{"compound": "P63/mmc Mg(0001) on Cmcm Al2TiO5(010)", "method": "r2SCAN+rVV10 with HSE06 band edges", "remark": "this method failed a lab check: a barrier's change between two metals on one substrate", "n-type Schottky barrier height [eV]": 0.443, "p-type Schottky barrier height [eV]": 4.28}
{"compound": "P6_3/mmc Cr2AlC(0001) on a R-3m NaScO2(10-14) substrate, coincidence cell 2", "method": "r2SCAN+rVV10 with HSE06 band edges", "remark": "this method failed a lab check: a barrier's change between two metals on one substrate", "n-type Schottky barrier height [eV]": 1.66, "p-type Schottky barrier height [eV]": 4.13}
{"compound": "Fm-3m Au(100) on a P-1 HfZrO4(110) [baddeleyite (110)] substrate", "method": "r2SCAN+rVV10 with HSE06 band edges", "remark": "this method failed a lab check: a barrier's change between two metals on one substrate", "n-type Schottky barrier height [eV]": 2.66, "p-type Schottky barrier height [eV]": 2.71}
{"compound": "Cmcm Nb2B3(010) on Fddd Sc2Se3(001)", "method": "r2SCAN+rVV10 with HSE06 band edges", "remark": "this method failed a lab check: a barrier's change between two metals on one substrate", "n-type Schottky barrier height [eV]": 0.205, "p-type Schottky barrier height [eV]": 1.04}
{"compound": "Fe(110)/BaWO4(101) (scheelite structure) interface", "method": "r2SCAN+rVV10 with HSE06 band edges", "n-type Schottky barrier height [eV]": 1.86}
{"compound": "I4/mmm Mn2Au(001) on a Pnma P2O5(100) substrate", "method": "r2SCAN+rVV10 with HSE06 band edges", "remark": "this method failed a lab check: a barrier's change between two metals on one substrate", "n-type Schottky barrier height [eV]": 1.05, "p-type Schottky barrier height [eV]": 6.55}
{"compound": "Fm-3m NbN(100) on F-43m NbRuSb(100)", "method": "r2SCAN+rVV10 with HSE06 band edges", "remark": "this method failed a lab check: a barrier's change between two metals on one substrate", "n-type Schottky barrier height [eV]": 0.236, "p-type Schottky barrier height [eV]": 0.757}
{"compound": "P6/mmm YSi2(11-20) on a P-4m2 InGaSb2(100) [zincblende (110)] substrate, coincidence cell 3", "method": "r2SCAN+rVV10 with HSE06 band edges", "remark": "this method failed a lab check: a barrier's change between two metals on one substrate", "n-type Schottky barrier height [eV]": 0.0455, "p-type Schottky barrier height [eV]": 0.0670}
{"compound": "P-6m2 WN(10-10) on I4/mmm Ca4Bi2O(001)", "method": "r2SCAN+rVV10 with HSE06 band edges", "remark": "this method failed a lab check: a barrier's change between two metals on one substrate", "n-type Schottky barrier height [eV]": 1.62, "p-type Schottky barrier height [eV]": -0.699}
{"compound": "P42/mnm TaO2(110) on P4mm PbTiO3(100)", "method": "r2SCAN+rVV10 with HSE06 band edges", "remark": "this method failed a lab check: a barrier's change between two metals on one substrate", "n-type Schottky barrier height [eV]": 0.275, "p-type Schottky barrier height [eV]": 2.58}
{"compound": "P-6m2 TaN(10-10) on P42/nmc HfO2(001)", "method": "r2SCAN+rVV10 with HSE06 band edges", "remark": "this method failed a lab check: a barrier's change between two metals on one substrate", "n-type Schottky barrier height [eV]": 2.69, "p-type Schottky barrier height [eV]": 3.61}
{"compound": "NbB2 contact on GaAs(110)", "method": "r2SCAN with HSE06 band edges", "remark": "this method failed a lab check: a barrier's change between two contacts on one III–V crystal; this method failed a lab check: a barrier's change between two nitrides or other such compounds on Si or Ge", "n-type Schottky barrier height [eV]": 0.347, "p-type Schottky barrier height [eV]": 0.879}
{"compound": "Ru(0001) on SnO2(110) (rutile structure)", "method": "r2SCAN+rVV10 with HSE06 band edges", "n-type Schottky barrier height [eV]": 0.0518}
{"compound": "V on Si(111)", "method": "r2SCAN with HSE06 band edges", "n-type Schottky barrier height [eV]": 0.544, "p-type Schottky barrier height [eV]": 0.575, "experimental value": "V on Si: Schottky barrier for electrons = 0.67 eV (single crystal, (111) face, 2 Å V deposited at room temperature on sputter-cleaned (7x7) surface, Si 2p core-level photoemission)"}
{"compound": "Au(110)/monolayer SnSe contact", "method": "r2SCAN+rVV10 with HSE06 band edges", "remark": "this method failed a lab check: a barrier's change between two contacts, against spectra", "n-type Schottky barrier height [eV]": 0.776, "p-type Schottky barrier height [eV]": 0.769}
{"compound": "V(110)/Sr-terminated SrHfO3(101) (orthorhombic perovskite structure) interface", "method": "r2SCAN+rVV10 with HSE06 band edges", "n-type Schottky barrier height [eV]": 1.38}
{"compound": "P6_3/mmc Ta4AlC3(0001) on a F-43m ZnS(100) substrate, coincidence cell 2", "method": "r2SCAN+rVV10 with HSE06 band edges", "remark": "this method failed a lab check: a barrier's change between two metals on one substrate", "n-type Schottky barrier height [eV]": 1.71, "p-type Schottky barrier height [eV]": 1.70}
{"compound": "Pd contact on ZnSe(110)", "method": "r2SCAN with HSE06 band edges", "remark": "this method failed a lab check: a barrier's change between two contacts on one III–V crystal; this method failed a lab check: a barrier's change between two nitrides or other such compounds on Si or Ge", "n-type Schottky barrier height [eV]": 1.07, "p-type Schottky barrier height [eV]": 1.22, "experimental value": "Pd on ZnSe: Schottky barrier for electrons = 1.16 eV (300 K)"}
{"compound": "P4/mmm Sr2Nb5O9(001) on a R3m GeTe(11-20) substrate", "method": "r2SCAN+rVV10 with HSE06 band edges", "remark": "this method failed a lab check: a barrier's change between two metals on one substrate", "n-type Schottky barrier height [eV]": 0.0492}
{"compound": "Fm-3m Pt(111) on a P6_3/mmc TlInS2(0001) substrate", "method": "r2SCAN+rVV10 with HSE06 band edges", "remark": "this method failed a lab check: a barrier's change between two metals on one substrate", "n-type Schottky barrier height [eV]": 0.216, "p-type Schottky barrier height [eV]": 0.567}
{"compound": "P-3m1 TiSe2(0001) on a Fm-3m AgCl(110) substrate", "method": "r2SCAN+rVV10 with HSE06 band edges", "remark": "this method failed a lab check: a barrier's change between two metals on one substrate", "n-type Schottky barrier height [eV]": 1.60, "p-type Schottky barrier height [eV]": 0.755}
{"compound": "monolayer TiS3 on Au(111)", "method": "r2SCAN+rVV10 with HSE06 band edges", "remark": "this method failed a lab check: a barrier's change between two contacts, against spectra", "n-type Schottky barrier height [eV]": 0.282, "p-type Schottky barrier height [eV]": 0.833}
{"compound": "4H-SiC/a-Al0.5La0.5O0.91N0.39 interface", "method": "r2SCAN with hybrid band edges", "remark": "a learned potential made the glass; this method failed a lab check: barrier for electrons", "electron injection barrier [eV]": 0.437}
{"compound": "Pm-3m ZrRu(110) on a R-3 CaSnO3(10-14) substrate", "method": "r2SCAN+rVV10 with HSE06 band edges", "remark": "this method failed a lab check: a barrier's change between two metals on one substrate", "n-type Schottky barrier height [eV]": 0.237, "p-type Schottky barrier height [eV]": 4.57}